Calculated properties

At the PBEsol at r2SCAN's lattice level, C on Si's site next to O on N's site in beta-Si3N4 (P63/m) (charge 0, Cs symmetry) shows a mean C–N distance (defect C to 3 N neighbours) of 1.442 Å and a mean O–Si distance (defect O to 2 Si neighbours) of 1.645 Å.